Calculations on Be4As2S (P3m1) with HSE06 hybrid DFT yield a calculated min. direct gap of 2.67 eV.
With r2SCAN meta-GGA, we obtain for CoMnB₄ (Pmn2₁, #31) a calculated min. direct gap of 0.94 eV.